Simulation summary

## β-Si$_3$N$_4$, C–C complex ($\mathrm{C_{Si}}$–$\mathrm{C_{Si}}$), charge +1, spin 1/2, about Cs symmetry, nucleus: N with 1 C at 1.53 Å and 2 Si at 1.76 to 1.77 Å, 2.41 Å from the atom with the most spin, mean of 2 alike
PBEsol on HSE06 geometries results
remark: the sign means little, as η is near 1
¹⁴N NQCC: -3.69 MHz

## wurtzite AlN [P63mc], N on Al's site, charge -2, spin 1, about Cs symmetry, nucleus: N with 3 Al at 1.79 to 1.80 Å, 2.76 Å from the atom with the most spin, mean of 2 alike
r2SCAN on HSE06 geometries results
¹⁴N NQCC: -0.34 MHz
spin density integrated over the atom's Voronoi cell: 0.065 electrons

## Si$_2$N$_2$O [Cmc2$_1$, no. 36], substitutional B on the Si site, charge +1, spin 1, about C1 symmetry, nucleus: N with 1 B at 1.65 Å and 2 Si at 1.80 to 1.82 Å, 2.66 Å from the atom with the most spin
r2SCAN on HSE06 geometries results
¹⁴N NQCC: 2.94 MHz
spin density integrated over the atom's Voronoi cell: 0.677 electrons

## GaN, Ga-on-N antisite defect, charge +2, spin 1, about C3v symmetry, nucleus: N with 4 Ga at 1.91 to 1.96 Å, 3.28 Å from the atom with the most spin, mean of 6 alike
r2SCAN on HSE06 geometries results
¹⁴N NQCC: 0.50 MHz
spin density integrated over the atom's Voronoi cell: 0.080 electrons

## monoclinic HfO2 [P21/c], interstitial N next to interstitial N, charge -1, spin 1/2, about Ci symmetry, nucleus: N with 1 N at 1.16 Å and 3 Hf at 2.12 to 2.82 Å, part of the defect and with the most spin, mean of 2 alike
r2SCAN on HSE06 geometries results
¹⁴N NQCC: 3.53 MHz
spin density integrated over the atom's Voronoi cell: 0.346 electrons